rhombohedral BiGe2SbTe5 [R3m], biaxial ε∥ = +0.8%, (0001) plane by LDA => E_strain 0.991 meV per atom, mean biaxial stress (tension positive) 0.662 GPa